Calculated properties

formula  space group  theory  lowest Γ-point phonon frequency excluding acoustic modes (imaginary reported as negative) [1/cm]
HfNbCN  P4/mmm  r²SCAN  171.3